Computed values

According to DFT (LDA), SSe2Sn6Te3 in C2/m (-1% biaxial strain in the (001) plane) has a strain-induced change in total energy of 1.418 meV per atom and an average of the two in-plane principal stresses (tension taken as positive) of -0.831 GPa.
At the CHGNet 0.3.0 (machine-learned potential) level, O4TiW in Cmmm (-1.2% biaxial strain in the (001) plane) (remark: doubtful: it relaxed to a cell whose proportions differ from the given one's by over 8%) shows a strain-induced change in total energy of 1.184 meV per atom and an average of the two in-plane principal stresses (tension taken as positive) of -1.754 GPa.
According to PBE+D3, ordered In0.5Ga0.5AlO3 in R3 has a theoretical band-gap energy of 3.07 eV.
According to rVV10, WHfSTe3 in P3m1 has a density of 8.199 g/cm³, a mean nearest-neighbor separation of 2.747 Å, a cell length a of 3.619 Å, a cell length c of 13.88 Å and a mean bond length between the Hf site and its 6 nearest neighbours of 2.881 Å.
According to optB88-vdW, Co3CuNi4 in P2/m has a total magnetic moment per atom of 0.89 Bohr magnetons per atom.
At the DFT (LDA) level, AgAu2Sn in Pmm2 (+1.2% uniaxial strain along [010]) shows a N(E) within ~0.2 eV of E_F of 0.300 states/eV per atom.
At the PBE+D3(BJ) level, ordered In0.5Al0.5P0.5Sb0.5 in Pmm2 shows a theoretical E_g^dir of 0.267 eV.
According to DFT-PBEsol, HgSeTe2Zn2 in I-4m2 has a second-order elastic constant C33 of 67.44 GPa, a second-order elastic constant C44 of 28.20 GPa, a VRH Poisson's ratio of 0.323, a longitudinal wave velocity of the polycrystalline aggregate of 3.460 km/s, an aggregate shear-wave velocity V_S of 1.771 km/s and a Debye temperature (elastic) of 194.4 K.